wurtzite zinc oxide, O vacancy adjacent to a H interstitial defect, q = +1, C3v; HSE06 at r2SCAN's lattice (remark: the H fills the vacancy); mean H–Zn distance over 3 neighbors of the defect H atom in a 72-site cell with one k-point: 1.943 angstrom